dirubidium chromium tetrachloride (Rb₂CrCl₄) (#139) by r²SCAN+rVV10 (remark: doubtful: it includes the strain energy of another functional's geometry) -> enthalpy of formation -2.0 eV/atom
Ta₃VPd₄ (#107) by PET-OMat-S (machine-learned potential) -> enthalpy of formation -0.3 eV/atom
Cd₄HgSe₂Te₃ (#160) by PET-OMat-S (machine-learned potential) -> enthalpy of formation -0.4 eV/atom
CaAl2Si2-type BaMg₂As₂ (#164) by PET-OMat-S (machine-learned potential) -> enthalpy of formation -0.9 eV/atom
Ta8Zn (I4/mmm) by HSE06 (remark: doubtful: it includes the strain energy of another functional's geometry) -> enthalpy of formation 0.0 eV/atom
tetragonal zircon BiVO4 (I41/amd) by r²SCAN+D3(BJ)-ATM -> enthalpy of formation -2.1 eV/atom
Pt2Sn3 (R-3c) by PET-OMat-S (machine-learned potential) -> enthalpy of formation -0.5 eV/atom
NdSc3O8 (Cm) by PBEsol -> enthalpy of formation -2.9 eV/atom
Sc₂TeSe (#187) by PBEsol -> enthalpy of formation -1.4 eV/atom
Hf2Pt2GaBi (I-42d) by PET-MAD-S 1.6 (machine-learned potential) -> enthalpy of formation -0.9 eV/atom
CaHgI₂ (#166) by LDA (remark: doubtful: it includes the strain energy of another functional's geometry) -> enthalpy of formation -1.3 eV/atom
Ti2Ta3Si4 (P21/c) by PBEsol -> enthalpy of formation -0.7 eV/atom
TaNbW₂ (#216) by r²SCAN -> enthalpy of formation -0.1 eV/atom
Pb3O4 (P42/mbc) by HSE06 -> enthalpy of formation -1.0 eV/atom [experiment: formation enthalpy = -171.7 kcal/mol (red lead, 298 K)]
Mn₃RuIn₄Sn₄ (#75) by MACE-MPA-0 (machine-learned potential) -> enthalpy of formation 0.0 eV/atom
La2Zn6Ge3 (P-62m) by r²SCAN+SOC (remark: doubtful: it includes the strain energy of another functional's geometry) -> enthalpy of formation -0.5 eV/atom
Rh₃Ga₂Al₂ (#166) by r²SCAN+SOC -> enthalpy of formation -0.8 eV/atom
Sc₂InGa₂N₅ (#12) by r²SCAN -> enthalpy of formation -0.9 eV/atom
MgZr₅ScSn (#38) by AM05 (remark: doubtful: it includes the strain energy of another functional's geometry) -> enthalpy of formation -0.2 eV/atom
IrCoGe₄ (#123) by r²SCAN+rVV10 -> enthalpy of formation -0.1 eV/atom
BeCd₃Te₂Se₂ (#35) by HSE06 -> enthalpy of formation -0.6 eV/atom
MnP-type palladium monosilicide (#62) by PBEsol -> enthalpy of formation -0.6 eV/atom [experiment: formation enthalpy = -54 kJ/mol, or -0.28 eV/atom]
YbCdSn (#189) by PBEsol -> enthalpy of formation -0.5 eV/atom
Ni2AgIn (P-3m1) by PBEsol -> enthalpy of formation 0.1 eV/atom